Pd8Sn2Bi in C2/m by r2SCAN -> average of the 9 shortest interatomic distances from the Sn site 2.719 angstrom
CoPtNi2Al4 in I4mm by PET-OMat-S (machine-learned potential) -> VRH shear modulus G 51.85 GPa, E_Hill 140.7 GPa, elastic tensor component C11 270.0 GPa, elastic tensor component C12 65.59 GPa, elastic tensor component C13 154.5 GPa, elastic tensor component C33 180.9 GPa